DFT results

1. Na2Li2B2O5 (space group Cmcm): DFT-r2SCAN formation energy -2.39 eV atom⁻¹
2. B₄LaMo₃O₁₂ (space group R32, rhombohedral): r2SCAN+U and HSE06 (remark: signs depend on the cell's orientation) piezoelectric strain tensor component d11 11.7 pC/N, piezoelectric strain tensor component d14 -28.3 pC/N
3. CrGaSe₃ (space group Cmc2₁, orthorhombic), T = 600 K: r2SCAN+rVV10 cubic anharmonicity of the forces at classical thermal amplitudes as a percentage of the harmonic term 23, four-phonon scattering as a percentage of all scattering of heat-carrying phonons 10, coherences' conductivity κC as a percentage of total lattice thermal conductivity 2
4. Cd4TeSe3 (space group R3m): r2SCAN + SOC (remark: The undoped crystal's own electrons and holes change the coefficient by 10 μV/K or more up to 10¹⁹ per cm³ at 600 K and up to 10¹⁹ at 900 K, and the second set's often at heavier doping and lower temperature too. Those values, of which some even have their sign reversed, hang on the gap, and on giving electrons and holes the same relaxation time. r2SCAN usually makes a gap too narrow. HSE06 gives these bands a gap of 0.63 eV) undoped electrical conductivity over relaxation time along the a axis at 300 K 0.0069 ×10¹⁸ per Ω m s, undoped electrical conductivity over relaxation time along the a axis at 600 K 0.21 ×10¹⁸ per Ω m s, undoped electrical conductivity over relaxation time along the a axis at 900 K 0.76 ×10¹⁸ per Ω m s, conductivity-to-relaxation-time ratio (undoped, c direction, 300 K) 0.0046 ×10¹⁸ per Ω m s, conductivity-to-relaxation-time ratio (undoped, c direction, 600 K) 0.15 ×10¹⁸ per Ω m s, conductivity-to-relaxation-time ratio (undoped, c direction, 900 K) 0.56 ×10¹⁸ per Ω m s
5. AsBiSe₃ (space group R3m, rhombohedral): r2SCAN and r2SCAN+rVV10 ion-clamped dielectric constant 21.1, ionic permittivity 381, refr. index 4.59, refractive index anisotropy (Δn) 1.260, electronic zero-frequency reflectivity R(0) 0.413, electronic part of the polarisability (αel) 27.0 Å³ per formula unit
6. CFKO₃Sr (space group P6̄m2, hexagonal): DFT-r2SCAN shortest C–O bond length 1.29 Å, shortest Sr–F bond length 2.36 Å, shortest K–O bond length 2.93 Å
7. Se₃Y₂ (space group C2/m, monoclinic): HSE06 + SOC intrinsic conductivity normalised by the scattering time τ along the axis of highest σ at 900 K 7.8e-05 ×10¹⁸ per Ω m s, undoped conductivity-to-relaxation-time ratio in the second most conductive principal direction at 900 K 7.1e-05 ×10¹⁸ per Ω m s, electrical conductivity divided by relaxation time (undoped, third-best conducting axis, 900 K) 6.5e-05 ×10¹⁸ per Ω m s
8. stillwellite-type AsBBaO₅: DFT-r2SCAN (remark: signs depend on the cell's orientation) piezoelectric modulus e11 0.15 C/m2, piezoelectric modulus e14 -0.11 C/m2